{"compound": "MgCdO2", "space_group": "I-42d", "method": "r²SCAN", "hole effective mass mh* harmonically averaged over directions [m_0]": 1.029, "relative total energy (R3̄m phase taken as zero) [meV atom⁻¹]": 49.38}